Cr4Zn [I4/m] | PBEsol | density of states N(E) averaged over approximately EF ± 0.2 eV 0.847 states/eV per atom | Voigt–Reuss–Hill shear modulus 83.46 GPa | Young's modulus (Voigt–Reuss–Hill average) 223.9 GPa | elastic tensor component C11 341.6 GPa | elastic tensor component C12 179.0 GPa | elastic tensor component C13 173.7 GPa
Ag2Cu2Ni [No. 8] | PET-OMat-S (machine-learned potential) | Voigt–Reuss–Hill shear modulus 29.16 GPa | Young's modulus (Voigt–Reuss–Hill average) 81.17 GPa | highest zone-center phonon frequency of the computed cell 205.0 cm⁻¹ | enthalpy of mixing ΔH_mix from the I4/m end members NiCu4 and NiAg4 72.06 meV per atom | Hill-averaged Poisson ratio 0.392 | longitudinal wave speed cL in a polycrystal 4.137 km/s
La2SrTe2F4 [No. 139] | SevenNet-0+D3(BJ) (machine-learned potential) | heat of formation -3.17 eV per atom
alpha-PbO, [100] axis strained uniaxially by -0.8% | r2SCAN+rVV10 | unit-cell parameter c 5.011 Å | mass per unit volume 9.346 g/cm3 | ⟨dNN⟩ 2.310 Å | distance from oxygen to the closest atom in its first coordination shell 2.310 Å | maximum first-shell bond length around oxygen 2.320 Å | average Poisson strain 0.394 % [experiment: unstrained PbO (red, PH4I type (B10), P4/nmm): a = 3.96, c = 5 Å; unstrained PbO (red, tetragonal (litharge), P4/nmm): density 9.35 g/cm³ (303 K, X-ray)]